DFT results

TiN(001)/m-HfO2(010)/TiN(001) (+7.5 O/nm²), Hf atom (bonded to 7 O at 2.01 to 2.81 Å; 3.1 Å into the monoclinic HfO2(010) from the electrode's outer plane) in a stack
functional: r²SCAN ΔSCF
remark: atoms' shifts narrowly missed their lab check; one small model of the interface; the oxide's binding energies are probably too high
EB^F(Hf 4f, solid) − EB^V(Hf 4f, HfF4 gas): -8.78 eV

metal-insulator-metal stack (monoclinic HfO2(010), W(110) electrodes, O excess of 5.6 atoms/nm²), Hf atom (bonded to 7 O at 2.00 to 2.30 Å; bonded to the added O; 2.7 Å into the monoclinic HfO2(010) from the electrode's outer plane) at interstitial O (1.5 Å into the monoclinic HfO2(010) from the electrode's outer plane) in a stack
functional: LAK ΔSCF on r²SCAN geometries
remark: atoms' shifts narrowly missed their lab check; one small model of the interface; a final state screened by an electron from the metal, up to 1 eV under the poorly screened one; the oxide's binding energies are probably too high
EB^F(Hf 4f, solid) − EB^V(Hf 4f, HfF4 gas): -8.97 eV

W(001)/orthorhombic Hf0.5Zr0.5O2/W(001) stack with 6.0 extra O atoms per nm², Hf atom (bonded to 6 O at 2.01 to 2.15 Å; 3.1 Å into the orthorhombic Hf0.5Zr0.5O2 from the electrode's outer plane that the polarization points away from) in a stack
functional: LAK ΔSCF on r²SCAN geometries
remark: atoms' shifts narrowly missed their lab check; one small model of the interface; the stack has a lower, rebuilt form; the oxide's binding energies are probably too high
EB^F(Hf 4f, solid) − EB^V(Hf 4f, HfF4 gas): -8.46 eV

monoclinic HfO2(010) between Pt(111) electrodes, Hf atom (bonded to 7 O at 2.06 to 2.29 Å; 5.1 Å into the monoclinic HfO2(010) from the electrode's outer plane) in a stack
functional: r²SCAN ΔSCF
remark: atoms' shifts narrowly missed their lab check; one small model of the interface; the oxide's binding energies are probably too high
EB^F(Hf 4f, solid) − EB^V(Hf 4f, HfF4 gas): -8.59 eV

monoclinic HfO2(010) between Mo(110) electrodes, Hf atom (bonded to 4 O at 2.02 to 2.12 Å and 2 Mo at 2.96 to 3.32 Å; 2.6 Å into the monoclinic HfO2(010) from the electrode's outer plane) in a stack
functional: LAK ΔSCF on r²SCAN geometries
remark: atoms' shifts narrowly missed their lab check; one small model of the interface; a final state screened by an electron from the metal, up to 1 eV under the poorly screened one; the oxide's binding energies are probably too high
EB^F(Hf 4f, solid) − EB^V(Hf 4f, HfF4 gas): -9.40 eV